We ran r²SCAN on MgZr12Al3 (P4/mmm) and found that its unit cell dimension a is 4.403 angstrom and its unit-cell edge length c is 17.59 angstrom.
We ran LDA on Hg substituting for Al (next to 6 Al, 2 Cu, 2 Ti and 2 W) in Ti2WCuAl8 (Amm2) (1 in 24) and found that its N(E) within ~0.4 eV of EF is 0.435 states/eV per atom.
We ran r²SCAN on a neutral aluminum vacancy (V_Al) (5-fold site) in tetragonal Al2AuPtCa (P4/nmm, tetragonal) (30-atom cell, from the pure elements) and found that its formation enthalpy is 1.41 eV.
When a (001)-oriented surface of orthorhombic InZnSr3 (Cmcm, orthorhombic) (5.6 Å film) is calculated with r²SCAN, the surface energy σ is 0.51 J/m2.
When the (100) surface of Y5SiSe5 (C2/m) (18.2 Å film) is calculated with HSE12, the work function φ is 3.15 eV.
When Mo substituting for Hf in MgHfBi (I4/mmm) (1 in 10) is calculated with r²SCAN, the N(E) within ~0.4 eV of EF is 0.403 states/eV per atom.
We ran WC on tetragonal Ga4MoVZr (I-4m2, tetragonal) and found that its N(E) within ~0.4 eV of EF is 0.534 states/eV per atom.
We ran DD-RSH-CAM on substitutional nickel on the zinc site (Ni_Zn) (site 1 of 3) in tetragonal Zn5MgO6 (P-4m2, tetragonal) (1 in 20) and found that its calculated widest DOS gap near the Fermi level EF is 4.131 eV, its calculated energy gap between occupied and unoccupied states is 4.131 eV, its total spin moment per cell is 2 μB and its max. atomic spin moment ms is 1.839 μB.
When a (11-20)-oriented surface of rhombohedral In2Mg2Ca2Ba (R-3m, rhombohedral) (12.7 Å film) is calculated with MS-B86bl (remark: doubtful: it includes the strain energy of another functional's geometry), the surface energy σ is 0.67 J/m2.
We ran HSE06 on the (11-20) surface of Ca2NH (R-3m) (7.1 Å film) and found that its electron affinity χ is 1.30 eV.
When substitutional iridium on the copper site (Ir_Cu) in 2H-CuYO2 (12.5% Ir) is calculated with mBEEF, the calculated energy gap between occupied and unoccupied states is 0.879 eV.
When orthorhombic Rb2TeSe2 (Cmc2_1, orthorhombic) is calculated with PET-OMat-S (machine-learned potential), the volume is 37.2 Å³/atom.
We ran LDA on a sheet of 2H-NbTe2 (P63/mmc) (3 layers) and found that its cleaving energy is 0.44 J/m2.
We ran PBEsol on rhombohedral Ni2BaSi (R-3m, rhombohedral) and found that its N(E) within ~0.2 eV of EF is 0.738 states/eV per atom, its mean magnitude of the group velocity on the Fermi surface is 4.071 10⁵ m/s, its Hill-averaged shear modulus GH is 28.72 GPa, its VRH Young's modulus is 76.72 GPa, its elastic stiffness coefficient c11 is 161.7 GPa and its elastic stiffness coefficient c12 is 61.09 GPa.
When a neutral native selenium interstitial (Se_i) in orthorhombic MoTa3S6Se2 (Imm2, orthorhombic) (24-atom cell) is calculated with r²SCAN+D3(BJ), the N(E) within ~0.4 eV of EF is 0.318 states/eV per atom.
We ran PET-OMat-S (machine-learned potential) on a (100)-oriented surface of tetragonal MnSr2O3Cl (P4/nmm, tetragonal) (5.8 Å film) and found that its surface energy σ is 0.81 J/m2.
We ran PBEsol on tetragonal HfSe (I4_1md, tetragonal) and found that its calculated energy gap between occupied and unoccupied states is 0.000 eV.
When monoclinic TiZrHf2S8 (Pm, monoclinic) is calculated with HSE06+D3, the calculated min. direct gap is 1.563 eV.
We ran optB88-vdW on substitutional ruthenium on the cobalt site (Ru_Co) (next to 4 Co and 8 Pt) in tetragonal NiPdPt2Co2 (P4mm, tetragonal) (12.5% Ru) and found that its N(E) within ~0.4 eV of EF is 1.287 states/eV per atom, its spin polarization around the Fermi energy is -45.17 %, its total spin moment per cell is 18.81 μB and its max. atomic spin moment ms is 1.869 μB.
We ran r²SCAN on substitutional silicon on the tin site (Si_Sn) in tetragonal ordered Sn0.1Ge0.9 (I-4m2, tetragonal) (1 in 5) and found that its unit cell dimension a is 4.060 angstrom, its unit-cell edge length c is 28.75 angstrom, its mean dopant-site bond length (CN = 4) is 2.412 angstrom and its atomic volume change ΔΩ/Ω0 is -1.300 %.
When Te substituting for Se (next to 1 In) in YInSe3 (P3m1) (1 in 27) is calculated with optB86b-vdW (remark: doubtful: it includes the strain energy of another functional's geometry), the ΔE_sub is 0.79 eV.
We ran r²SCAN+rVV10 on cubic In3YN4 (Pm-3m, cubic) and found that its N(E) within ~0.4 eV of EF is 0.129 states/eV per atom.
We ran vdW-DF3-opt2 on a two-dimensional crystal of monoclinic Hf3S4SeTe (Cm, monoclinic) (2 layers) (remark: doubtful) and found that its ionization potential (IP) is 5.27 eV.
When tetragonal Ga2AgNaTe4 (I-4, tetragonal) is calculated with MACE-MPA-0 (machine-learned potential), the E_f is -0.45 eV per atom.
When the (110) surface of LaIrAl2 (Cmcm) (7.8 Å film) is calculated with PBEsol, the surface energy σ is 1.56 J/m2.
We ran HSE06 on substitutional gallium on the niobium site (Ga_Nb) (site 1 of 3) in orthorhombic Nb5Si3 (Fmmm, orthorhombic) (1 in 20) and found that its N(E) within ~0.4 eV of EF is 0.314 states/eV per atom.
We ran SevenNet-0 (machine-learned potential) on a neutral Sb vacancy (5-fold site) in a sheet of BiSb2GaSe6 (20-atom cell, from the pure elements) and found that its formation enthalpy is 0.94 eV.
We ran HSE06 on neutral gallium on the arsenic site (Ga_As) (site 4 of 6) in orthorhombic GaIn6PAs6 (Imm2, orthorhombic) (28-atom cell, from the pure elements) (remark: doubtful: it includes the strain energy of another functional's geometry) and found that its formation enthalpy is 2.32 eV.
When tetragonal ordered Ba1.5Ca0.5Mg (P4/mmm, tetragonal) is calculated with PET-OMat-S (machine-learned potential), the volume is 45.9 Å³/atom.
We ran PBEsol on a (11-20)-oriented surface of trigonal HgSnS2 (P-3m1, trigonal) (3.6 Å film) and found that its surface energy σ is 0.20 J/m2.
When a neutral indium vacancy (V_In) (next to 3 As and 1 P) in rhombohedral Ga4In3P4As3 (R3m, rhombohedral) (42-atom cell) is calculated with LDA, the calculated energy gap between occupied and unoccupied states is 0.000 eV.
When substitutional aluminum on the nickel site (Al_Ni) in tetragonal NiY2Mg (P4/mmm, tetragonal) (25% Al) is calculated with r²SCAN+rVV10, the N(E) within ~0.4 eV of EF is 0.713 states/eV per atom.